Computed values

| Compound | Symmetry | Theory | Bulk modulus [GPa] |
|---|---|---|---|
| NbMnC | P-62m | PET-OMat-S (machine-learned potential) | 292 |
| Cd2Zn3Ga3 | R32 | PET-OMAD-S (machine-learned potential) | 63 |
| CsCl-type TiRu | - | LDA | 249 |
| LaAg2BiO2Se2 | P4mm | PBEsol | 79 |